Simulation summary

Q: What does HSE06 give for a •As≡Ga2Al dangling bond with an added F, near the Al₂O₃/GaAs(001) interface with As termination (1.0 Å inside GaAs from interface 2, where its bottom As-terminated (001) surface meets Al₂O₃) (remark: one site in one model; the site was built around H, so may be tight; a lower structure may be missing; the passivant also bonds to other atoms; not checked against measurements)?
A: The Eb,F (positive if bound) w.r.t. interstitial F 8.9 Å into GaAs at EF = EV(GaAs) is 0.36 eV.